DFT results

Crystal & Case & Method & Remark & Isotropic hf interaction constant a of ⁶⁹Ga [MHz] & Dipolar hyperfine coupling T(⁶⁹Ga) (A∥ = A$_{iso}$ + 2T) [MHz] \\
\hline
hexagonal GaN & Ti interstitial, charge +1, spin 3/2, about C3v symmetry, nucleus: Ga with 4 N at 1.92 to 2.04 Å and 1 Ti at 2.56 Å, 2.56 Å from the atom with the most spin, mean of 3 alike & PBEsol on HSE06 geometries & the ground state is unsure; the isotropic part lacks core polarization & 4.62 & 2.80 \\